DFT results

At the LDA level, a sheet of HfPtSSe3 (Cm) (4 layers) (remark: doubtful: the gap is so narrow that the bands may be inverted) shows a hole effective mass (harmonic mean over directions) of 0.413 m₀.
According to PBEsol, triclinic In2Ga3AsN4 (P1) has a bulk modulus of 133 GPa.
At the PET-OMAD-S (machine-learned potential) level, a neutral Ti-on-Hf antisite in HfTiN2 (P4/mmm) (32-atom cell, from the pure elements) shows an E_f of 0.0 eV.
At the MACE-MPA-0 (machine-learned potential) level, a neutral Sb vacancy in InGa2SbBi2 (P3m1) (24-atom cell, from the pure elements) shows an E_f of 1.4 eV.
At the HSE06@PBE level, a sheet of Sn2S3Se (Pm) (2 layers) shows a computed minimum direct energy gap of 1.721 eV.
According to PBE+D3, an orthorhombic cadmium orthostannate(010) slab (Pbam) (5.0 Å thick) has an ionization potential of 5.7 eV.
At the PBEsol level, a tetragonal MoNi(110) slab (P4/nmm) (11.1 Å thick) (remark: doubtful: it includes the strain energy of another functional's geometry) shows a surface energy of 2.5 J/m^2.
At the LDA level, a monoclinic W3Ge2Si4(100) slab (C2/m) (11.8 Å thick) shows a surface energy of 2.6 J/m^2.
According to PBEsol, cadmium-site indium in a sheet of cadmium(II) chloride (8.33% In substitution) has an ionization potential of 5.3 eV.
According to PBE, the (11-20) surface of Ga2AlSb3 (P3m1) (6.6 Å film) has an ionization potential of 4.7 eV.
According to PBEsol, orthorhombic ordered Sn0.0625Si0.3125Ge0.625 (Imm2) (remark: doubtful: it includes the strain energy of another functional's geometry) has a formation energy from the elements of 0.0 eV per atom.
According to AM05, a neutral titanium vacancy in tetragonal TiSnS4 (I-4) (30-atom supercell, referenced to the pure elements) (remark: doubtful: it includes the strain energy of another functional's geometry) has an E_f of 3.7 eV.
At the PBEsol level, lithium-site cobalt in tetragonal InLiO (P4/mmm) (12.5% Co substitution) shows a D(E) averaged from about 0.4 eV below to about 0.4 eV above EF of 0.298 states/eV per atom, a spin polarisation near the Fermi level of -46.11 %, a net spin magnetisation per cell of 1.373 μ_B and a maximum spin magnetic moment on a single atom of 1.167 μ_B.
According to PBEsol+U, an orthorhombic titanium orthosilicate(100) slab (Cmmm) (12.6 Å thick) (remark: doubtful: it includes the strain energy of another functional's geometry) has a surface energy of 1.0 J/m^2.
According to PBEsol, rhombohedral ordered In1.5Ga0.5O3 (R3) has a computed band gap of 1.3 eV.
At the r2SCAN level, a trigonal tellurium(0001) slab (P3221) (13.9 Å thick) shows a ⟨dNN⟩ of 2.738 Å, a slab thickness d between the centres of the outermost atoms of 11.10 Å and a minimum interatomic distance of 2.664 Å.
According to r2SCAN, an atomically thin sheet of SnGeS2Te2 (remark: doubtful) has a WF of 5.3 eV.
At the LDA level, rhombohedral AgCrTe2 (R3m) shows a maximum spin magnetic moment on a single atom of 3.339 μ_B.
At the PBEsol level, monoclinic Mg2Si2As3P (C2) shows a hole effective mass (harmonic mean over directions) of 0.249 m₀, a Hill-averaged shear modulus GH of 28.13 GPa, an E_Hill of 73.78 GPa, an ω_max(Γ) of the simulation cell of 452.5 cm⁻¹, a formation energy referenced to the I-42d phases of MgSiP2 and MgSiAs2 of 1.942 meV/atom and a νH of 0.312.
At the PBE+D3 level, Ga5N2PAs2 (Cm) (remark: doubtful: it includes the strain energy of another functional's geometry) shows a formation energy from the elements of -0.3 eV per atom.
At the TPSS level, monoclinic Mg2Mn3O8 (C2/m) shows a total magnetic moment per atom of 0.7 μ_B/atom.
At the LDA level, trigonal ordered Cd0.5Hg0.5Te (P3m1) shows a cell volume per atom of 33 Å^3/atom.
According to PBEsol, a neutral nitrogen vacancy (next to 1 Ge and 2 Si) in tetragonal ordered Ge0.5Si2.5N4 (I-4) (supercell size: 28 atoms) has a net spin magnetisation per cell of 1 μ_B and a maximum spin magnetic moment on a single atom of 0.316 μ_B.
According to PBEsol, the neutral hydrogen interstitial in tetragonal PbGeC2 (P-4m2) (32-atom supercell, referenced to the pure elements) has an E_f of 1.2 eV.